ilmenite-type ZnSnO3 (R-3) (+1.5% biaxial strain in the (0001) plane) was studied in DFT (PBE), where its elastic strain energy equals 5.244 meV atom⁻¹ and its ⟨σ<sub>∥</sub>⟩ (tension positive) equals 4.581 GPa.